First-principles data

When the reaction O-Mo(NtBu)2(NMe2)* + H2O → O-Mo(NtBu)2(OH)* + HNMe2 (co-reactant's ligand exchange; following O-H* + Mo(NtBu)2(NMe2)2 → O-Mo(NtBu)2(NMe2)* + HNMe2; the grafted Mo is bonded to one O of the surface) on α-cristobalite SiO$_2$(101) surface with a single-silanol density of 4.9 nm⁻² (1.63 nm² cell) is calculated with r²SCAN+rVV10 (remark: this method missed its lab check on barriers), the activation energy with respect to the adsorbed reactant is 0.44 eV, the transition state energy with respect to the isolated reactants is -0.31 eV, the reverse activation energy from the adsorbed products is 0.51 eV and the overall reaction barrier, maximum energy rise from any state to a subsequent state, including product desorption is 0.85 eV.

When the etch step *Hf + *OH + HCl(g) → *Hf-Cl + H2O(g) (HCl turning OH into H2O) on hydroxylated monoclinic HfO2(-111), with 2.3 terminal OH, 2.3 bridging OH and 2.3 H2O per nm² (1.31 nm² cell) is calculated with r²SCAN+rVV10 (remark: not checked against measurements; no saddle was found), the reaction barrier with respect to the path's starting point is 0.00 eV and the overall activation energy with desorption included, taken as the largest climb from any state to a later one is 1.17 eV.

We ran ωB97M-V//r²SCAN+rVV10 on the reaction O-H* + PH3 → O-PH2* + H2 on amorphous Al$_2$O$_3$ film surface with an areal OH density of 7.2/nm² (1.11 nm² cell) (remark: r2SCAN+rVV10 missed its lab check on barriers; includes a surface proton's move; one patch of a glass that a learned potential made; other bonds change too; the slab has a lower form) and found that its energy barrier with respect to the adsorbed state is 2.53 eV.

When the reaction APTES → C9H22NO3Si* + H* (by N-H scission, opening one of the surface's Si-N bonds; APTES = (3-aminopropyl)triethoxysilane) on amorphous Si3N4 with 4.3 NH2 and 4.3 NH per nm² (1.16 nm² cell) is calculated with rev-vdW-DF2//r²SCAN+rVV10 (remark: r2SCAN+rVV10 missed its lab check on barriers; crowded by its periodic images; its edge-sharing tetrahedra may be unusually reactive; one patch of a glass that a learned potential made; the slab has a lower form), the energy barrier with respect to the adsorbed state is 1.32 eV and the TS energy relative to separated reactants is 0.07 eV.

When the reaction Ru(C6H6)(chd) → C12H13Ru* + H* (by C-H scission; Ru(C6H6)(chd) = (benzene)(1,3-cyclohexadiene)ruthenium) on clean platinum (111) surface (1.07 nm² cell) is calculated with r²SCAN+rVV10 (remark: this method missed its lab check on barriers; a lower, reacted state exists; its electronic state is in doubt; the saddle may be that of another motion), the energy barrier with respect to the adsorbed state is 0.54 eV.

When the reaction BH3(g) → BH2* + H* (dissociative adsorption; BH2 goes to the Sn atom and H to the Ge atom) at the two atoms of one dimer (bare Ge and bare Sn) on otherwise hydrogen-terminated Ge(001) 2x1 surface (2.56 nm² cell) is calculated with r²SCAN+rVV10 (remark: this method missed its lab check on barriers), the activation energy with respect to the adsorbed reactant is 0.21 eV, the transition state energy with respect to the isolated reactants is -1.10 eV and the barrier for the reverse reaction is 0.36 eV.

When the reaction GeH3SiH3(g) + H* → GeH3* + SiH4(g) (exchange with a surface group; the molecule's Ge atom gives one of its own H atoms to the leaving group, and takes the surface's) at a surface Ge atom next to Ge on H-covered Si(001)-2×1 (2.36 nm² cell) is calculated with rev-vdW-DF2//r²SCAN+rVV10 (remark: not checked against measurements), the ΔE‡ relative to the adsorbed reactants is 1.49 eV, the E$_{TS}$ relative to the separated reactants is 1.13 eV, the reverse activation energy relative to the adsorbed products is 1.74 eV and the effective barrier with desorption included (largest climb from any state to a later one along the reaction path) is 1.49 eV.

When the reaction O-H* + Mo(MeCp)(CO)2(NO) → O-Mo(CO)2(NO)* + MeCpH (Mo(MeCp)(CO)2(NO) = dicarbonyl(methylcyclopentadienyl)(nitrosyl)molybdenum) on hydroxylated ($\bar{1}$11) surface of monoclinic ZrO$_2$, with 4.5 bridging OH groups per nm² (1.33 nm² cell) is calculated with r²SCAN+rVV10 (remark: this method missed its lab check on barriers), the energy barrier with respect to the adsorbed state is 1.06 eV and the TS energy relative to separated reactants is -0.02 eV.

When the reaction O-H* + MoO2Br2 → O-MoO2Br* + HBr on Cu2O(100) with 5.6 bridging OH per nm² (a model of copper's native oxide) (1.43 nm² cell) is calculated with r²SCAN+rVV10 (remark: this method missed its lab check on barriers; an electron probably moves on adsorption; the path was followed in a higher electronic state), the energy barrier with respect to the adsorbed state is 0.85 eV.

When the reaction Ga(C2H5)3(g) → Ga(C2H5)2* + C2H5* (dissociative adsorption) at the two atoms of one dimer (bare As and bare As) on bare GaAs (001) slab with a c(4×4)β surface reconstruction (the dimer is the middle one of its block, 1.28 nm² cell) is calculated with rev-vdW-DF2//r²SCAN+rVV10 (remark: r2SCAN+rVV10 missed its lab check on barriers), the activation energy with respect to the adsorbed reactant is 1.36 eV, the transition state energy with respect to the isolated reactants is 0.63 eV, the barrier for the reverse reaction is 1.88 eV and the energetic span of the reaction path (largest rise from any state to a later one) is 1.36 eV.

When the etch step (*Si)2(*SiCl)Si• + HBr(g) → (*Si)2(*SiCl)SiBr + H(g) (the dangling bond taking Br from HBr) on Si(100) 2×1 with both atoms of every dimer bearing one Cl (1.18 nm² cell) is calculated with RPBE//r²SCAN+rVV10 (remark: r2SCAN+rVV10 missed its lab check on barriers; semilocal DFT tends to lower or remove radicals' barriers), the reaction barrier with respect to the adsorbed reactant is 0.77 eV, the TS energy relative to separated reactants is 0.83 eV, the reverse activation energy from the adsorbed products is 0.04 eV and the overall activation energy with desorption included, taken as the largest climb from any state to a later one is 0.83 eV.

When the reaction PH3(g) + H* → PH2* + H2(g) (exchange with a surface group; the two bonds swap partners) at a surface Si atom on Si(001)-2x1:H containing one C atom in the subsurface position right below the reaction site (2.36 nm² cell) is calculated with ωB97M-V//r²SCAN+rVV10 with a CCSD(T) cluster correction (remark: not checked against measurements), the activation energy with respect to the adsorbed reactant is 2.40 eV, the transition state energy with respect to the isolated reactants is 2.15 eV, the reverse activation energy from the adsorbed products is 2.40 eV and the overall reaction barrier, maximum energy rise from any state to a subsequent state, including product desorption is 2.40 eV.

When the reaction H2S(g) → SH* + H* (dissociative adsorption) at two bonded surface atoms (bare Ge and bare Ge) on otherwise H-passivated Ge(110) surface (1.36 nm² cell) is calculated with HSE06-D3(BJ)//r²SCAN+rVV10 (remark: r2SCAN+rVV10 missed its lab check on barriers), the activation energy with respect to the adsorbed reactant is 0.51 eV, the transition state energy with respect to the isolated reactants is -0.30 eV and the barrier for the reverse reaction is 1.62 eV.

We ran r²SCAN+rVV10 on the reaction O-H* + MoOCl4 → O-MoOCl3* + HCl on amorphous WO$_3$ with an OH density of 4.1 nm⁻², as a model of native W oxide (1.46 nm² cell) (remark: this method missed its lab check on barriers; a lower path may exist; one patch of a glass that a learned potential made; the saddle may be that of another motion) and found that its energy barrier with respect to the adsorbed state is 0.88 eV and its TS energy relative to separated reactants is -0.10 eV.

When the reaction N-H* + Hf(NMe2)4 → N-Hf(NMe2)3* + HNMe2 (first ligand exchange) on AlN(10$\bar{1}$0) with adsorbed NH$_2$ (one per top Al) and H (one per top N) (0.93 nm² cell) is calculated with rev-vdW-DF2//r²SCAN+rVV10 (remark: r2SCAN+rVV10 missed its lab check on barriers; a higher saddle may lie on the way; crowded by its periodic images), the activation energy with respect to the adsorbed reactant is 0.79 eV, the transition state energy with respect to the isolated reactants is -0.03 eV, the reverse activation energy from the adsorbed products is 0.81 eV and the overall reaction barrier, maximum energy rise from any state to a subsequent state, including product desorption is 0.79 eV.

When the reaction Ru(dmbd)(CO)3 → Ru(dmbd)(CO)2* + CO* (Ru(dmbd)(CO)3 = tricarbonyl(2,3-dimethylbutadiene)ruthenium) at a full inhibitor layer of acetylacetone (enol) (bound by Hacac → C5H7O2* + ½ H2; 3.4 per nm²), less one molecule per cell, on pristine TiN(100) (1.78 nm² cell) is calculated with r²SCAN+rVV10 (remark: not checked against measurements; its electronic state is in doubt), the energy barrier with respect to the adsorbed state is 1.09 eV.

We ran optB88-vdW//r²SCAN+rVV10 on the reaction C5HF6O2* + H2 → Hhfac + H* at a full inhibitor layer of hexafluoroacetylacetone (enol) (bound by Hhfac → C5HO2F6* + ½ H2; 2.6 per nm²) on clean molybdenum (110) surface (1.54 nm² cell) (remark: r2SCAN+rVV10 missed its lab check on layers' densities and losses) and found that its energy barrier with respect to the adsorbed state is 1.32 eV, its TS energy relative to separated reactants is 1.02 eV, its largest step barrier relative to a minimum on the path is 2.12 eV, its reaction energy before product desorption, relative to the separated reactants is 0.05 eV, its E(separated products) − E(separated reactants) is 2.83 eV and its E$_{des}$ of the gaseous product is 2.78 eV.

We ran r²SCAN+rVV10 on the ligand transfer F* + SiCl4 → Cl* + SiFCl3, which hands Cl to a top Ga atom (originally bonded to 3 F and 2 O; already with 1 Cl in place of as many F) on fluorinated β-Ga2O3(010), with 11.6 F per nm² (1.37 nm² cell) (remark: this method missed its lab check on barriers; a lower path may exist; the surface is metastable, as it has a lower form) and found that its reaction barrier with respect to the adsorbed reactant is 1.39 eV, its TS energy relative to separated reactants is 0.70 eV, its reverse activation energy from the adsorbed products is 1.89 eV and its overall activation energy with desorption included, taken as the largest climb from any state to a later one is 1.39 eV.

We ran HSE06-D3(BJ)//r²SCAN+rVV10 on the reaction O-H* + Hf(NO3)4 → O-Hf(NO3)3* + HNO3 on amorphous TiO$_2$ film surface with an areal OH density of 4.1/nm² (1.46 nm² cell) (remark: r2SCAN+rVV10 missed its lab check on barriers; one patch of a glass that a learned potential made) and found that its energy barrier with respect to the adsorbed state is 0.74 eV and its TS energy relative to separated reactants is -0.99 eV.

When the reaction RuO4 → RuO3* + O* on O-precovered Ru(0001) (θ = 0.25 ML, hcp hollows, 2×2 structure) (1.01 nm² cell) is calculated with optB88-vdW//r²SCAN+rVV10 (remark: r2SCAN+rVV10 missed its lab check on barriers; a lower, reacted state exists; its electronic state is in doubt), the energy barrier with respect to the adsorbed state is 0.32 eV.

When the reaction C4H9* + H2O → C4H10 + OH* at a full inhibitor layer of butanethiol (bound by BuSH → C4H9* + S* + ½ H2; 2.7 per nm²) on clean tungsten (110) surface (1.48 nm² cell) is calculated with optB88-vdW//r²SCAN+rVV10 (remark: r2SCAN+rVV10 missed its lab check on layers' densities and losses; includes a rearrangement of the surface), the energy barrier with respect to the adsorbed state is 0.81 eV.

We ran rev-vdW-DF2//r²SCAN+rVV10 on the reaction O-H* + MoO2(acac)2 → O-MoO(OH)(acac)2* (MoO2(acac)2 = bis(acetylacetonato)dioxomolybdenum) on amorphous Ta$_2$O$_5$ film surface with an areal OH density of 4.7/nm² (1.27 nm² cell) (remark: r2SCAN+rVV10 missed its lab check on barriers; one patch of a glass that a learned potential made; the slab has a lower form) and found that its energy barrier with respect to the adsorbed state is 0.97 eV and its TS energy relative to separated reactants is -0.68 eV.

When the reaction [C2H2O2]H* + RuO4 → [C2H2O2]ORuO2(OH)* at a full inhibitor layer of acetic acid (bound by AcOH → C2H3O2* + ½ H2; 6.7 per nm²) on bare Cu(111) (1.48 nm² cell) is calculated with optB88-vdW//r²SCAN+rVV10 (remark: not checked against measurements; from a constrained structure, not a true saddle; the adsorbed precursor is ionized, so this holds only at about one per cell), the energy barrier with respect to the adsorbed state is 0.37 eV.

We ran RPBE//r²SCAN+rVV10 on the reaction C5H13O2Si* → C3H7* + C2H6O2Si* at a full inhibitor layer of trimethoxy(propyl)silane (bound by Si(nPr)(OMe)3 → SiC5H13O2* + CH3O*; 1.3 per nm²) on bare C54-TiSi$_2$(001) slab (1.57 nm² cell) (remark: r2SCAN+rVV10 missed its lab check on layers' densities and losses; the slab has a lower form) and found that its activation barrier is 1.73 eV.

When the etch step HBr(g) → Br (on 1 Ga) + H (on 1 As) (HBr splitting its H-Br bond, starting over Ga and As) on pristine In$_{0.5}$Ga$_{0.5}$As(110) surface (1.46 nm² cell) is calculated with r²SCAN+rVV10 (remark: not checked against measurements; no saddle was found; the alloy is an ordered stand-in; the barrier from the intact adsorbed state is unknown), the reaction barrier with respect to the path's starting point is 0.00 eV.

When the reaction O-H* + BCl3 → O-BCl2* + HCl on NH$_2$/OH/NH-terminated amorphous Si$_2$N$_2$O (1.7, 3.4 and 3.4 groups/nm², respectively) (1.18 nm² cell) is calculated with rev-vdW-DF2//r²SCAN+rVV10 (remark: r2SCAN+rVV10 missed its lab check on barriers; a lower path may exist; a proton moves first, over the path's highest saddle; includes a surface proton's move; its edge-sharing tetrahedra may be unusually reactive; one patch of a glass that a learned potential made; the slab has a lower form), the energy barrier with respect to the adsorbed state is 0.26 eV.

We ran rev-vdW-DF2//r²SCAN+rVV10 on the etch step *ReO3 + *F → ReO3F(g) (the Re is an adatom, and takes F from the terrace) on Re(0001) with 3.8 F per nm² on its terrace (1.05 nm² cell) (remark: not checked against measurements; a higher saddle may lie on the way; the products lie above the transition state; the saddle covers only part of the step) and found that its activation energy is 0.45 eV and its overall activation energy with desorption included, taken as the largest climb from any state to a later one is 2.98 eV.